{"formula": "corundum V₂O₃", "sg": "R3̄c", "xc": "r2SCAN", "largest on-site spin moment [μB]": 1.209, "observed": "ordered moment = 1.2 μB (for V)"}
{"formula": "CsKVF5", "sg": "C2/m", "xc": "r2SCAN", "largest on-site spin moment [μB]": 1.850}
{"formula": "NbV intermetallic", "sg": "Pm3̄m", "xc": "LDA", "remark": "doubtful", "largest on-site spin moment [μB]": 0.000}
{"formula": "barium neodymium protactinium oxide Ba₂NdPaO₆", "sg": "Fm3̄m", "xc": "r2SCAN", "largest on-site spin moment [μB]": 2.878}
{"formula": "gold zirconium manganese fluoride Au₂Zr₂MnF₁₄", "sg": "C2/m", "xc": "PBE+U", "largest on-site spin moment [μB]": 4.680}
{"formula": "LuCr₃B₄O₁₂", "sg": "R32", "xc": "r2SCAN", "largest on-site spin moment [μB]": 2.890}
{"formula": "TlZnVO4", "sg": "P21", "xc": "r2SCAN", "largest on-site spin moment [μB]": 0.000}
{"formula": "manganese cobalt vanadium oxide MnCoV₄O₁₂", "sg": "C2", "xc": "PBE+U", "largest on-site spin moment [μB]": 4.560}
{"formula": "cobalt titanium oxide Co₂Ti₂O₇", "sg": "Fdd2", "xc": "r2SCAN", "largest on-site spin moment [μB]": 2.990}
{"formula": "potassium magnesium nickel fluoride K₂MgNiF₆", "sg": "Fm3̄m", "case": "pressurized to 5 GPa", "xc": "PBEsol", "largest on-site spin moment [μB]": 1.708}
{"formula": "TiBrCl", "sg": "P4/nmm", "xc": "TPSS", "largest on-site spin moment [μB]": 1.703}
{"formula": "lead iron tin oxide PbFe₂SnO₆", "sg": "R3", "xc": "PBE+U", "largest on-site spin moment [μB]": 4.119}
{"formula": "iron chloride FeCl₂", "sg": "C2/m", "xc": "LDA", "remark": "not the ground state", "largest on-site spin moment [μB]": 3.320, "observed": "FeCl2 (hexagonal, R-3m): ordered moment = 4.4 μB (for Fe, neutron diffraction)"}
{"formula": "Mn₂VPO₇", "sg": "Cm", "xc": "PBE+U", "largest on-site spin moment [μB]": 4.610}
{"formula": "lithium copper nickel fluoride LiCu₂NiF₇", "sg": "C2/c", "xc": "PBE+U", "largest on-site spin moment [μB]": 1.830}
{"formula": "Ag3Mn2FeO6", "sg": "P-3m1", "xc": "r2SCAN", "largest on-site spin moment [μB]": 4.150}